At the transition-state theory on r2SCAN+rVV10 level, tris(cyclopentadienyl)lanthanum adsorbed on a full inhibitor layer of butanethiol (bound by BuSH → C4H9S* + ½ H2; 6.1 per nm²), less one molecule per cell, on bare W(110) surface (simulation cell cross-section 1.48 nm²) (remark: not checked against measurements; the reference layer relaxed to a lower form; with estimated vibrations) shows an Arrhenius Ea for molecular desorption at 250 °C of 0.68 eV, a log10(A_des / s⁻¹) for molecular desorption at 250 °C of 17.6, a log10 of the rate constant for non-dissociative desorption in s⁻¹ at 150 °C of 9.4, a log10 of the rate constant for non-dissociative desorption in s⁻¹ at 250 °C of 11.0 and a log10 of the rate constant for non-dissociative desorption in s⁻¹ at 350 °C of 12.0.
At the transition-state theory on HSE06-D3(BJ)//r2SCAN+rVV10 level, Ge2H6 adsorbed on non-crystalline HfO₂ with 6.7 surface OH groups per square nanometer (simulation cell cross-section 1.19 nm²) (remark: not checked against measurements; one patch of a glass that a learned potential made) shows an Arrhenius Ea for molecular desorption at 250 °C of 0.71 eV, a log10 of the rate constant for non-dissociative desorption in s⁻¹ at 150 °C of 6.9, a log10 of the rate constant for non-dissociative desorption in s⁻¹ at 250 °C of 8.6, a log10 of the rate constant for non-dissociative desorption in s⁻¹ at 350 °C of 9.6 and a log10 of the rate constant for non-dissociative desorption in s⁻¹ at 450 °C of 10.4.
According to transition-state theory on r2SCAN+rVV10, hydridodimethylaluminium adsorbed on a full inhibitor layer of (dimethylamino)trimethylsilane (bound by SiMe3(NMe2) + H* → SiC3H9* + C2H7N; 0.7 per nm²) on methylated amorphous SiO2 (a model of SiOCH), with 2.8 Si-CH3 and 1.4 OH per nm² (1.45 nm² cell) (remark: not checked against measurements; one patch of a glass that a learned potential made; the slab may have a lower form; with estimated vibrations) has an Arrhenius Ea for molecular desorption at 250 °C of 0.84 eV, a log10(A_des / s⁻¹) for molecular desorption at 250 °C of 19.0, a log10 of the rate constant for non-dissociative desorption in s⁻¹ at 150 °C of 9.0, a log10 of the rate constant for non-dissociative desorption in s⁻¹ at 250 °C of 10.9 and a log10 of the rate constant for non-dissociative desorption in s⁻¹ at 350 °C of 12.2.
According to transition-state theory on rev-vdW-DF2//r2SCAN+rVV10, bis(ethylcyclopentadienyl)ruthenium adsorbed on a full inhibitor layer of (dimethylamino)dimethyl(octyl)silane (bound by SiMe2(nOct)(NMe2) → SiC12H28N* + ½ H2; 1.1 per nm²), less one molecule per cell, on clean (100)-oriented TiN surface (simulation cell cross-section 1.78 nm²) (remark: not checked against measurements; its electronic state is in doubt; with estimated vibrations) has an Arrhenius Ea for molecular desorption at 250 °C of 0.98 eV, a log10 of the rate constant for non-dissociative desorption in s⁻¹ at 150 °C of 6.6, a log10 of the rate constant for non-dissociative desorption in s⁻¹ at 250 °C of 8.8 and a log10 of the rate constant for non-dissociative desorption in s⁻¹ at 350 °C of 10.3.
According to transition-state theory on optB88-vdW//r2SCAN+rVV10, bis(cyclopentadienyl)cobalt adsorbed on a full inhibitor layer of (dimethylamino)trimethylsilane (bound by SiMe3(NMe2) → SiC5H14N* + ½ H2; 1.9 per nm²) on bare Ru(0001) surface (simulation cell cross-section 1.57 nm²) (remark: not checked against measurements; with estimated vibrations) has an Arrhenius Ea for molecular desorption at 250 °C of 0.63 eV, a log10 of the rate constant for non-dissociative desorption in s⁻¹ at 150 °C of 8.9, a log10 of the rate constant for non-dissociative desorption in s⁻¹ at 250 °C of 10.4 and a log10 of the rate constant for non-dissociative desorption in s⁻¹ at 350 °C of 11.3.